transition-state theory on r2SCAN+rVV10 predicts that the reaction Si-C + HBr → Si-Br + H-C of one molecule with one Si-C bond in a-SiC:H with 42 at.% H (modeled as Si40C44H60) (at a representative 1.92 Å Si–C bond, with the attacked Si coordinated by 4 C, and the leaving C by 2 H and 2 Si at 103°, 109° and 120° to that bond) (remark: not checked against measurements; the glass is a bond-switching model; other bonds change too; the highest of 2 saddles; a higher saddle may lie on the way; no tunnelling or back reaction) has a log10(A/s⁻¹) at 25 °C (ZPE term included in A) of 13.9, a log10 of the rate constant in s⁻¹ from the pre-reaction complex at 400 °C of 11.1, a base-10 logarithm of the per-bond reaction rate in s⁻¹ under equilibrium with the gas phase (p = 1 bar, T = 400 °C) of -21.1, a log10(A/s⁻¹) at 400 °C (ZPE term included in A) of 13.4, a log10 of the rate constant in s⁻¹ from the pre-reaction complex at 900 °C of 12.0 and a base-10 logarithm of the per-bond reaction rate in s⁻¹ under equilibrium with the gas phase (p = 1 bar, T = 900 °C) of -10.0.

transition-state theory on r2SCAN+rVV10 predicts that the reaction B-O + H2S → B-SH + H-O of one molecule with one B-O bond in BPSG with an atomic ratio B:P:Si = 3:2:14 (modeled as Si28B6P4O75) (B–O scission at a site chosen as representative, 1.38 Å bond, target B bound to 3 O, leaving-group O shared by 1 B and 1 P with a bridging angle of 142°) (remark: not checked against measurements; the glass is a bond-switching model; no tunnelling or back reaction) has a log10(A/s⁻¹) at 900 °C (ZPE term included in A) of 12.1.

transition-state theory on r2SCAN+rVV10 predicts that the reaction Si-O + CH3OH → Si-OCH3 + H-O of one molecule with one Si-O bond in amorphous carbon-doped silicon oxide (SiCOH) with a methyl/Si molar ratio of unity (represented by Si22C22O33H66) (one bond chosen as representative, 1.62 Å long, coordination 3 O + 1 C at the attacked Si and 2 Si at the leaving O, angle at that O 132°) (remark: not checked against measurements; the glass is a bond-switching model; no tunnelling or back reaction) has a log10(A/s⁻¹) at 900 °C (ZPE term included in A) of 12.6.

transition-state theory on r2SCAN+rVV10 predicts that the reaction Si-N + HCl → Si-Cl + H-N of one molecule with one Si-N bond in Si-rich a-SiN:H with 13 at.% H (Si52N56H16 model) (at one 1.73 Å bond picked as typical, with the attacked Si bonded to 1 H, 2 N and 1 Si, and the leaving N to 3 Si at angles of 108° and 127° to the bond) (remark: not checked against measurements; the glass is a bond-switching model; the highest of 2 saddles; rough, as the saddle's unstable mode wasn't resolved; the attacked bond doesn't fully break; a higher saddle may lie on the way; no tunnelling or back reaction) has a log10(A/s⁻¹) at 25 °C (ZPE term included in A) of 10.8, a log10 of the rate constant in s⁻¹ from the pre-reaction complex at 400 °C of -1.6, a base-10 logarithm of the per-bond reaction rate in s⁻¹ under equilibrium with the gas phase (p = 1 bar, T = 400 °C) of -5.7, a log10(A/s⁻¹) at 400 °C (ZPE term included in A) of 11.5, a log10 of the rate constant in s⁻¹ from the pre-reaction complex at 900 °C of 4.1 and a base-10 logarithm of the per-bond reaction rate in s⁻¹ under equilibrium with the gas phase (p = 1 bar, T = 900 °C) of -1.1.

transition-state theory on r2SCAN+rVV10 gives the reaction Nb-O + H2 → Nb-H + H-O of one molecule with one Nb-O bond in amorphous Nb2O5 (at one 1.89 Å bond picked as typical, with the attacked Nb bonded to 7 O, and the leaving O to 2 Nb at an angle of 139° to the bond) (remark: not checked against measurements; a learned potential made the glass; other bonds change too; reducing the cations instead may be far more favourable; the attacked bond doesn't fully break; no tunnelling or back reaction) a log10(A/s⁻¹) at 25 °C (ZPE term included in A) of 11.5, a log10(A/s⁻¹) at 400 °C (ZPE term included in A) of 11.5 and a log10(A/s⁻¹) at 900 °C (ZPE term included in A) of 11.4.